DFT results

[rev-vdW-DF2] Pb2InTaO6 (Pmm2, #25): formation energy = -2.01 eV per atom
[r2SCAN meta-GGA] Ge2SSe3, sheet (remark: doubtful: it includes the strain energy of another functional's geometry): formation energy = -0.17 eV per atom
[GGA-PBEsol] ScPb2TaO6 (C2/m, #12): formation energy = -2.46 eV per atom
[WC] Mg2SSe (R-3m): formation energy = -1.39 eV per atom
[PET-OMAD-S (machine-learned potential)] WSe3 (P-421m, #113) (remark: doubtful: it includes the strain energy of another functional's geometry): formation energy = 0.11 eV per atom
[DFT-LDA] TiHfC2 (P63mc, #186): formation energy = -0.34 eV per atom
[GGA-PBEsol] Ga4SbAs2P (P-42m, #111): formation energy = -0.25 eV per atom
[DFT-LDA] InGaTe2 (P3m1, #156) (remark: doubtful: it includes the strain energy of another functional's geometry): formation energy = -0.28 eV per atom
[r2SCAN+D4] CaC2-III (remark: doubtful: it includes the strain energy of another functional's geometry): formation energy = -0.19 eV per atom; vs experiment: CaC2 (I4/mmm): formation enthalpy -59.1 kJ/mol (298 K)
[MACE-MPA-0 (machine-learned potential)] Mg2HgS2Se (Cm, #8): formation energy = -0.95 eV per atom
[r2SCAN meta-GGA] SrCu2S2 (I4/mmm): formation energy = -1.08 eV per atom
[DFT-LDA] NbWO4 (Cmmm, #65) (remark: doubtful: it includes the strain energy of another functional's geometry): formation energy = -2.60 eV per atom